Computed values

[MACE-MPA-0 (machine-learned potential)] LaY2Fe4Ni5 intermetallic [C2]: E_form = -0.18 eV per atom
[MS1] UNI [P4/nmm] (remark: doubtful: it includes the strain energy of another functional's geometry): E_form = -1.20 eV per atom
[mBEEF] calcium titanium iridium germanide CaTiIr2Ge [I-4m2] (remark: doubtful: it includes the strain energy of another functional's geometry): E_form = -0.71 eV per atom
[DFT (LDA)] Rh2Cu2Zn3 intermetallic [R-3m] (remark: doubtful: it includes the strain energy of another functional's geometry): E_form = -0.22 eV per atom
[r2SCAN-L] Au2AgSn4 [R-3m] (remark: doubtful: it includes the strain energy of another functional's geometry): E_form = -0.01 eV per atom
[hybrid DFT (HSE06)] Zr2Nb3Fe intermetallic [R-3m]: E_form = 0.14 eV per atom
[SCAN] CoSbP [P21/c] (remark: doubtful: it includes the strain energy of another functional's geometry): E_form = -0.34 eV per atom
[hybrid DFT (HSE06)] HfV2Ag2 intermetallic [Cmcm]: E_form = 0.12 eV per atom
[r2SCAN+D3(BJ)] AsSeCl [P63mc], sheet, 1 layer: E_form = -0.36 eV per atom
[hybrid DFT (HSE06)] HfTiMoNi intermetallic [P4mm] (remark: doubtful: it includes the strain energy of another functional's geometry): E_form = -0.21 eV per atom
[hybrid DFT (HSE06)] sodium thioarsenate [Pmn2_1]: E_form = -0.82 eV per atom
[rSCAN] CdInGaSiAs4 [I-4] (remark: doubtful: it includes the strain energy of another functional's geometry): E_form = -0.31 eV per atom
[DFT (r2SCAN)] strontium palladium bismuth antimonide Sr2Pd4BiSb [C2/c]: E_form = -0.74 eV per atom
[hybrid DFT (HSE06)] TiMo3 [Immm] (remark: doubtful: it includes the strain energy of another functional's geometry): E_form = -0.12 eV per atom
[MS-PBEl] NbAu4Ag intermetallic [P4/mmm] (remark: doubtful: it includes the strain energy of another functional's geometry): E_form = -0.13 eV per atom
[SevenNet-0 (machine-learned potential)] Sc6Ir3RhCu2 [Cm]: E_form = -0.83 eV per atom